{"compound": "stack of HfO2/SiO2 on Si0.75Ge0.25(001) strained to Si", "system": "interface 1, the upper (001) face of Si0.75Ge0.25 against SiO2", "method": "DFT-HSE06", "remark": "one small model of the interface; the alloy is an ordered stand-in; this method missed its lab check", "valence band offset (VBM of Si0.75Ge0.25 less that of amorphous SiO2) [eV]": 4.21, "conduction band offset (CBM of amorphous SiO2 less that of Si0.75Ge0.25) [eV]": 2.34}
{"compound": "2D heterojunction of monolayer ZrSe2 and polar α-In2Se3-structured monolayer Ga2Se3", "system": "1×1 on 1×1 cells, the polar layer strained to fit, the polar layer's dipole away from ZrSe2, which lies on its sixfold side", "method": "rev-vdW-DF2", "remark": "not checked against measurements", "valence band offset (ZrSe2's edge minus the polar layer's) [eV]": 0.328, "valence band edge of ZrSe2 relative to the vacuum below the polar layer [eV]": -4.647, "conduction band offset (ZrSe2's edge minus the polar layer's) [eV]": -0.334, "conduction band edge of ZrSe2 relative to the vacuum below the polar layer [eV]": -4.274}
{"compound": "stack of HfO2/nitrided SiO2 on Si(001)", "system": "interface 4, the lower (001) face of Si against SiO2", "method": "DFT-r2SCAN", "remark": "one small model of the interface; the same calculation in HSE06 missed its lab check", "valence band offset (VBM of Si less that of amorphous SiO2) [eV]": 3.35, "conduction band offset (CBM of amorphous SiO2 less that of Si) [eV]": 2.25}
{"compound": "2D heterojunction of monolayer BN and polar α-In2Se3-structured monolayer In2Te3", "system": "√3×√3 on 1×1 cells, rotated by 30°, the polar layer strained to fit, the polar layer's dipole towards BN, which lies on its fourfold side", "method": "r²SCAN+rVV10", "remark": "not checked against measurements", "valence band offset (BN's edge minus the polar layer's) [eV]": -1.471, "valence band edge of BN relative to the vacuum below the polar layer [eV]": -7.267}
{"compound": "monolayer ZrS2 on a polar monolayer of α-In2Se3-type Ga2Se3", "system": "1×1 on 1×1 cells, the polar layer strained to fit, the polar layer's dipole towards ZrS2, which lies on its fourfold side", "method": "optB86b-vdW", "remark": "not checked against measurements; rough, as the gap is nearly or fully closed", "valence band offset (ZrS2's edge minus the polar layer's) [eV]": -1.140, "valence band edge of ZrS2 relative to the vacuum below the polar layer [eV]": -6.928, "conduction band offset (ZrS2's edge minus the polar layer's) [eV]": -0.987, "conduction band edge of ZrS2 relative to the vacuum below the polar layer [eV]": -5.846}
{"compound": "stack of Al2O3 on In-terminated InP(001)", "system": "interface 1, the upper cation-terminated (001) face of InP against Al2O3", "method": "HISS", "remark": "one small model of the interface; the same calculation in HSE06 missed its lab check", "valence band offset (VBM of InP less that of amorphous Al2O3) [eV]": 2.18, "conduction band offset (CBM of amorphous Al2O3 less that of InP) [eV]": 2.63}
{"compound": "a stack of SiO2 on the polar faces of GaN", "system": "interface 2, the N face, (000-1), of GaN against SiO2", "method": "DFT-r2SCAN", "remark": "one small model of the interface; the same calculation in HSE06 missed its lab check", "valence band offset (VBM of GaN less that of amorphous SiO2) [eV]": 0.76, "conduction band offset (CBM of amorphous SiO2 less that of GaN) [eV]": 3.24}
{"compound": "monolayer SnS2 on a polar monolayer of α-In2Se3-type Ga2S3", "system": "1×1 on 1×1 cells, the polar layer strained to fit, the polar layer's dipole towards SnS2, which lies on its fourfold side", "method": "HSE06 on r²SCAN+rVV10 geometries", "remark": "not checked against measurements", "valence band offset (SnS2's edge minus the polar layer's) [eV]": -1.387, "valence band edge of SnS2 relative to the vacuum below the polar layer [eV]": -8.993, "conduction band offset (SnS2's edge minus the polar layer's) [eV]": -1.668, "conduction band edge of SnS2 relative to the vacuum below the polar layer [eV]": -6.514}
{"compound": "stack of Al2O3 on cation-terminated In0.5Ga0.5As(001)", "system": "interface 2, the lower cation-terminated (001) face of In0.5Ga0.5As against Al2O3", "method": "TASK", "remark": "one small model of the interface; the alloy is an ordered stand-in; the same calculation in HSE06 missed its lab check", "valence band offset (VBM of In0.5Ga0.5As less that of amorphous Al2O3) [eV]": 1.46, "conduction band offset (CBM of amorphous Al2O3 less that of In0.5Ga0.5As) [eV]": 3.83}
{"compound": "stack of SiO2 on 4H-SiC(1-100)", "system": "interface 1", "method": "DFT-HSE06", "remark": "one small model of the interface; this method missed its lab check", "valence band offset (VBM of 4H-SiC less that of amorphous SiO2) [eV]": 2.15, "conduction band offset (CBM of amorphous SiO2 less that of 4H-SiC) [eV]": 2.19}
{"compound": "stack of pseudomorphic Ge on Si0.25Ge0.75(001)", "system": "interface 1", "method": "DFT-r2SCAN", "remark": "the same calculation in HSE06 missed its lab check", "valence band offset (VBM of Ge less that of Si0.25Ge0.75) [eV]": 0.22}
{"compound": "stack of pseudomorphic Si0.5Ge0.5 on Si(001)", "system": "interface 2", "method": "TASK", "remark": "the same calculation in HSE06 missed its lab check", "valence band offset (VBM of Si0.5Ge0.5 less that of Si) [eV]": 0.49}
{"compound": "a stack of amorphous Al2O3 on amorphous In3GaZn2O8", "system": "interface 2", "method": "DFT-r2SCAN", "remark": "one small model of the interface; the same calculation in HSE06 missed its lab check", "valence band offset (VBM of amorphous In3GaZn2O8 less that of amorphous Al2O3) [eV]": 0.52, "conduction band offset (CBM of amorphous Al2O3 less that of amorphous In3GaZn2O8) [eV]": 2.67}
{"compound": "2D heterojunction of monolayer ZrSe2 and polar α-In2Se3-structured monolayer In2S3", "system": "1×1 on 1×1 cells, the polar layer strained to fit, the polar layer's dipole away from ZrSe2, which lies on its sixfold side", "method": "rev-vdW-DF2 with spin-orbit coupling", "remark": "not checked against measurements; rough, as the gap is nearly or fully closed", "valence band offset (ZrSe2's edge minus the polar layer's) [eV]": 1.268, "valence band edge of ZrSe2 relative to the vacuum below the polar layer [eV]": -4.328, "conduction band offset (ZrSe2's edge minus the polar layer's) [eV]": 0.229, "conduction band edge of ZrSe2 relative to the vacuum below the polar layer [eV]": -4.093}
{"compound": "stack of GeO2 on Ge(001) (model 2)", "system": "interface 2", "method": "DFT-HSE06", "remark": "one small model of the interface; this method missed its lab check", "valence band offset (VBM of Ge less that of amorphous GeO2) [eV]": 3.35, "conduction band offset (CBM of amorphous GeO2 less that of Ge) [eV]": 1.17}
{"compound": "Si4O5N2 on Si(001)", "system": "interface 2", "method": "HISS", "remark": "one small model of the interface; the same calculation in HSE06 missed its lab check", "valence band offset (VBM of Si less that of amorphous Si4O5N2) [eV]": 2.55, "conduction band offset (CBM of amorphous Si4O5N2 less that of Si) [eV]": 2.91}